Calculated properties

Compound & Symmetry & Case & Method & Remark & Mean Fermi velocity [10⁵ m/s] \\
\hline
rock-salt TiC & Fm-3m & +1% biaxial strain in the (111) plane & DFT (PBEsol) & doubtful & 5.345 \\
cubic K3Ba & Fm-3m & - & PW91 & doubtful & 4.513 \\
hcp tungsten & - & - & LDA+SOC & doubtful & 4.808 \\
TaSbCl & P3m1 & - & PBE+D3(BJ) & - & 5.461 \\
LaSn3 & Pm-3m & on the lattice of LaPb3 & RPBE & doubtful & 5.162 \\
beta1-trinickel silicide & - & - & DFT (PBEsol) & - & 1.681 \\
tetragonal copper aluminum oxide (CuAlO2) & P4/mmm & - & PBE+D3(BJ) & - & 1.790 \\
Se & C2/m & - & DFT (PBEsol) & - & 5.970 \\